Computed values

Within r²SCAN, Ag2Ga2TeS3 in C2 is found to have an aa component of the lattice thermal conductivity tensor at 300 K (BTE with r2SCAN force constants) of 0.69 W/m-K, a lattice contribution to the thermal conductivity along b at 300 K (Boltzmann transport, r2SCAN meta-GGA) of 0.57 W/m-K, a lattice thermal conductivity along [001] at 300 K obtained by solving the BTE with r2SCAN force constants of 0.72 W/m-K, a r2SCAN BTE mean free path Λ_50 at 50% thermal conductivity accumulation at 300 K of 6.6 nm, an isotropic average of the lattice thermal conductivity tensor at 300 K without isotopic disorder (phonon Boltzmann equation, r2SCAN meta-GGA) of 0.65 W/m-K and a proportion of heat-carrying phonon scattering due to four-phonon interactions in an r2SCAN BTE calculation at 300 K of 23.8 %.
orthorhombic CuNb₂O₆ was studied in r2SCAN+U with independent particles and r2SCAN+U's gap, where its polarization-dependent absorption edge shift equals 0.09 eV, its independent-particle electronic dielectric constant equals 5.80, its optical absorption coefficient α at 589 nm equals 0.00 per μm and its theoretical maximum solar cell efficiency for a film 30 nm thick equals 2.62 %.
The (010) surface of HfFe6Al6 in Immm was studied in r²SCAN, where its surface formation energy equals 2.07 J/m².
MgMnPd₆ in I4mm was studied in PBEsol, where its average phonon-limited current spin polarization equals 24 %, its largest phonon-limited transport spin polarisation along any direction equals 29 %, its magnitude of the mean phonon-limited current spin polarization equals 24 % and its ρ_el-ph (T = 300 K, lowest-resistivity direction) equals 16.45 μΩ cm.
Within r²SCAN, V-phase Ti₄Ni₄Si₇ is found to have a calculated VBM–CBM gap of 0.00 eV.
orthorhombic YF₃ was studied in HSE06, where its calculated VBM–CBM gap equals 10.05 eV.
Within r²SCAN, ordered Hf₀.₂₅Zr₀.₇₅O₂ in P1 is found to have a bulk modulus B of 210 GPa.
YAlTeO₆ in P312 was studied in r²SCAN, where its bulk modulus B equals 166 GPa.
Within r2SCAN+rVV10, breyite (CaSiO₃) is found to have a bulk modulus B of 87 GPa. Experiment gives CaSiO3 (perovskite, Pm-3m) a bulk modulus of 246 GPa (third-order Birch-Murnaghan fit, X-ray diffraction compression).
Within a calculation of effective masses (r2SCAN on HSE06's structure, without spin-orbit coupling), Ga₂AlN₃ in Cmc2₁ is found to have a separation ΔE between the top valence band and the next lower band at the hole band edge of 0.02 eV.
Within HSE06, Sr₃LaTa₃O₁₂ in R3m is found to have an enthalpy of formation of -3.16 eV/atom.
Within r2SCAN+rVV10, the (101) surface of chalcopyrite ZnGeSb2 in I-42d (remark: may be polar) is found to have a surface formation energy of 0.76 J/m².
delafossite LaCuO2 in R-3m was studied in r2SCAN with independent particles and HSE06's gap, at long wavelengths, where its long-wavelength birefringence in the independent-particle approximation equals 0.122 and its long-wavelength refractive index (IPA) equals 2.04.
Within a photodiode's simulation (drift-diffusion, with HSE06's gap and carriers and r2SCAN+rVV10's spectrum), NaInSe₂ in R3̄m (remark: for evenly absorbed light, since the calculation absorbs none) is found to have a photodiode 3 dB bandwidth of 6.12 GHz and a photodiode saturation current density of 2957.1 A/cm².
K₃Pt₄Cd₄ in I4̄3m was studied in r²SCAN, where its net magnetization equals 0.00 μ_B/atom.
Within r²SCAN, Heusler Co₂NbAl is found to have a hyperbolic bandwidth of 0.00 eV, a C*_ab of 7, a color coordinate L* of 80, a colour coordinate a* of -3, a b* value of -6 and a lowest principal plasma energy of 3.04 eV.
Ba₂Cd₃In in Cm was studied in r2SCAN+rVV10, where its intermediate-to-maximum principal plasma frequency ratio equals 0.94, its solar-weighted absorptance of a planar surface equals 42 %, its luminous transmittance in daylight (200 nm film) equals 0.00 %, its quasi-static Q_LSPR (−ε_1/ε_2) at 555 nm equals 0.44, its reflectance (555 nm) equals 55 % and its polarization contrast in reflectance at 555 nm equals 15 points.
Cu₂InBSe₄ in I4̄ was studied in r2SCAN, quasi-harmonic to first order, where its α_c (300 K, r²SCAN) equals 3.0 10⁻⁶/K.
Ti4CrBi2 in I4/mcm (double counting: fixed, kelvin: 600, wavelength: 365) was studied in r2SCAN+DMFT at 600 K with a fixed double counting, where its paramagnetic gap from the DMFT optics calculation equals 0.0 eV, its reflectivity at 365 nm (DMFT) equals 53 %, its DMFT absorption coefficient at 365 nm equals 106.2 per μm, its DMFT optical spectral weight below 0.5 eV relative to band theory equals 104 %, its solar absorptance α_s of the smooth metallic surface (DMFT) equals 45 % and its visible light transmittance of a 10 nm metal film (DMFT) equals 20 %.
YThN₂ in P4/mmm was studied in r²SCAN, where its net magnetization equals 0.00 μ_B/atom.
Pd₆CuTe in Fm3̄m was studied in r²SCAN, where its mean interband contribution to Im ε between 800 and 2500 nm equals 48.7, its average C_abs/V of a small sphere in water (λ = 700–1350 nm) equals 4.4 μm² per μm³ and its average C_abs/V of a small sphere in water (λ = 400–700 nm) equals 15.0 μm² per μm³.
Within phonons at Γ and the response to a field (r2SCAN), SrP₃ in C2/m is found to have an ε_static as supplied to AMSET of 14.7 and a ħω_po of 21 meV.
Within r2SCAN, intrinsic part, bands filled at 300 K, Ta₄C₃ in R3m is found to have a collinear spin Hall conductivity from r2SCAN with spins parallel to the spin current of 240 ħ/e S/cm and a σ_SH (r2SCAN) of -330 ħ/e S/cm.
Within r2SCAN+U, Na₄CoO₃ in Cc is found to have a minimum optical phonon frequency at q = 0 of 56 cm^-1.